Ge8Te42Se50 glass (at.%); r²SCAN+rVV10 (remark: a learned potential made the glass); material density 5.002 g cm⁻³; Young's modulus E 16.6 GPa; average number of nearest neighbors per atom 2.29; average bond length 2.573 Å; formation energy 0.0312 eV/atom
(Ta2O5)0.562(La2O3)0.343(HfO2)0.095 glass; r²SCAN with HSE06's shift (remark: a learned potential made the glass); calculated Tauc optical gap 5.12 eV; n(633 nm) 2.061
Al2O3–SiO2–HfO2 glass (70.9 mol% Al2O3, 15.4 mol% SiO2, 13.7 mol% HfO2); r²SCAN (remark: a learned potential made the glass); total dielectric constant (electronic + ionic) 9.44
Ge10Sb46Te44 glass (at.%); r²SCAN with HSE06's shift (remark: a learned potential made the glass); n(1550 nm) 5.489
(In2O3)0.399(SiO2)0.42(WO3)0.182 glass; r²SCAN (remark: a learned potential made the glass); total dielectric constant (electronic + ionic) 12.3
HfO2–ZrO2–TiO2 glass (55 mol% HfO2, 26 mol% ZrO2, 19 mol% TiO2); r²SCAN with HSE06's shift (remark: a learned potential made the glass); calculated Tauc optical gap 4.43 eV; n(633 nm) 2.182
Si0.71La0.18B0.11O1.19N0.44 glass; r²SCAN (remark: a learned potential made the glass); total dielectric constant (electronic + ionic) 8.35
(SnO2)0.545(In2O3)0.212(ZrO2)0.17(GeO2)0.073 glass; r²SCAN+rVV10 (remark: a learned potential made the glass); material density 6.424 g cm⁻³; Young's modulus E 122 GPa; cation coordination number (mean) 5.82; average bond length 2.092 Å; formation energy -2.04 eV/atom
B70H30 glass (ρ = 2.133 g/cm³); r²SCAN+rVV10 (remark: a learned potential made the glass); Young's modulus E 258 GPa; average number of nearest neighbors per atom 6.25; average bond length 1.755 Å; formation energy 0.140 eV/atom; pressure P 17 GPa
amorphous Ge21Te51Se28; r²SCAN+rVV10 (remark: a learned potential made the glass); material density 5.006 g cm⁻³; Young's modulus E 17.5 GPa; average number of nearest neighbors per atom 2.48; average bond length 2.579 Å; formation energy -0.0221 eV/atom
(ZnO)0.4(SnO2)0.344(In2O3)0.111(WO3)0.144 glass; r²SCAN (remark: a learned potential made the glass); total dielectric constant (electronic + ionic) 15.4
(Al2O3)0.362(B2O3)0.362(SiO2)0.276 glass; r²SCAN (remark: a learned potential made the glass); total dielectric constant (electronic + ionic) 5.37